Simulation summary

At the GGA-PBEsol level, HfZrC2 (space group R-3m) shows an a of 3.280 angstrom and a c-axis length of 32.14 angstrom.
At the GGA-PBEsol level, the (11-20) surface of wurtzite AlN (space group P63mc) (9.4 Å film) (remark: doubtful: it includes the strain energy of another functional's geometry) shows a surface energy σ of 2.38 J/m^2.
According to PBE+D3(BJ), a neutral vacant Te site (VTe) in 1T-NiTe2 (space group #164) (supercell of 27 atoms) has a near-Fermi-level density of states (DOS, window half-width ≈ 0.4 eV) of 0.565 states/eV per atom.
According to GGA-PBEsol, ordered InAs0.25P0.75 (space group #215) has an a of 5.930 angstrom, a density of 4.994 g cm⁻³, a mean distance to the closest neighbouring atom of 2.561 angstrom and an average nearest-neighbor distance around P (CN = 4) of 2.554 angstrom.
At the MACE-MPA-0 (machine-learned potential) level, IrCoGeSi (space group #4) shows a lowest zone-centre optic mode frequency (negative when imaginary) of 69.93 cm^-1.
According to PET-OMat-S (machine-learned potential), InAl4P3As2 (space group R3m) has a lowest zone-centre optic mode frequency (negative when imaginary) of 47.16 cm^-1.
According to GGA-PBEsol, a neutral vacant S site (VS) (site 2 of 3) in ordered ZnS0.75Se0.25 (space group #156) (supercell of 32 atoms) has a mean outward relaxation of the nearest neighbours around the defect of -0.201 angstrom and a maximum host-atom displacement Δr_max of 0.676 angstrom.
At the PBE0@PBE level, Cd2I3Cl (space group R-3m) shows a calculated maximum gap around the Fermi energy of 3.572 eV and a calculated E_LUMO − E_HOMO of 3.572 eV.
At the GGA-PBE level, Zr3SnSi4S2O14 (space group #6) shows a formation energy of -2.52 eV/atom.
At the LDA level, an isolated sheet of ordered In0.5Ga0.5Se (space group #156) (layer number N = 1) (remark: doubtful) shows an electron affinity χ of 4.33 eV.
At the MACE-MPA-0 (machine-learned potential) level, a Ga-on-Si substitution (GaSi) (site 3 of 4) in ordered Sn0.1Si0.4Ge0.5 (space group #8) (1 out of 12) shows a substitutional energy of -0.04 eV.
At the SCAN level, Sr2ZrSnO6 (space group #87) shows an electron effective mass m* of 0.53 m_0.
According to SCAN, an isolated sheet of ordered GaTe0.5S0.5 (remark: doubtful) has an ionisation energy of 4.87 eV.
According to SevenNet-l3i5 (machine-learned potential), a neutral O interstitial in YLuSi2O7 (space group C2) (33-atom cell, from the pure elements) has an E_form of 1.79 eV.
According to GGA-PBEsol, an Al-on-In substitution (AlIn) in InGa2N3 (space group #36) (1 out of 4) has a substitutional energy of -2.81 eV.
At the LDA level, an isolated sheet of Bi3SbSe3Te3 (space group #6) (2 layers thick) shows a directionally averaged hole effective mass (harmonic mean) of 0.277 m_0.
At the LDA level, the (11-20) GaAlNP surface (space group #156) (t_film = 3.5 Å) shows an ionisation energy of 5.85 eV.
According to GGA-PBEsol, RuPtCoAl3 (space group #99) has a near-Fermi-level density of states (DOS, window half-width ≈ 0.4 eV) of 0.394 states/eV per atom and a max. atomic spin moment m_s of 0.264 μB.
According to WC, a W-on-Ti substitution (WTi) in K2PtCl6-type Rb2TiCl6 (1 out of 4) has a calculated maximum gap around the Fermi energy of 1.950 eV and a calculated E_LUMO − E_HOMO of 0.000 eV.
According to GGA-PBE, AuInSe2 (space group #160) has a near-Fermi-level density of states (DOS, window half-width ≈ 0.4 eV) of 0.219 states/eV per atom.
According to AM05, the (110) surface of rock-salt ScN (space group Fm-3m) (6.3 Å film) has an ionisation energy of 3.03 eV.
At the LDA level, a neutral vacant N site (VN) (next to 1 B) in AlBN2 (space group #160) (supercell of 28 atoms) shows a M_tot per cell of 1 μB and a max. atomic spin moment m_s of 0.130 μB.
According to PET-OMAD-S (machine-learned potential), PdPtTe2 (space group R3m) has a formation energy of -0.27 eV/atom.
At the r²SCAN level, Au9HgSn2 (space group #5) shows a near-Fermi-level density of states (DOS, window half-width ≈ 0.4 eV) of 0.275 states/eV per atom.
According to LDA, the (3 1 1) Na2Te surface (space group #225) (t_film = 8.7 Å) has an ionisation energy of 3.87 eV.
At the GGA-PBEsol level, an isolated sheet of GeSi3H (chlorine replacing the outermost hydrogen) shows an ionisation energy of 5.67 eV.
According to GGA-PBEsol, the (010) surface of TiMo (space group Cmmm) (11.6 Å film) has a surface energy σ of 2.42 J/m^2.
According to GGA-PBE, ordered Hf0.25Zr0.25Ti0.5O2 (space group #44) has a formation energy of -3.24 eV/atom.
At the r²SCAN level, the (0001) GdCl3 surface (space group #176) (t_film = 6.1 Å) shows a total magnetic moment per atom of 1.75 Bohr magnetons per atom.
At the AM05 level, ordered W0.5Mo0.5N (space group #8) (remark: doubtful: it includes the strain energy of another functional's geometry) shows a formation energy of -0.62 eV/atom.
According to GGA-PBE, the (0 1 0) InGa2P3 surface (space group #44) (t_film = 5.9 Å) has an electron affinity χ of 5.00 eV.
At the BLYP+D3 level, Cs3SnPb2I9 (space group #164) shows a calculated band gap E_g of 1.09 eV.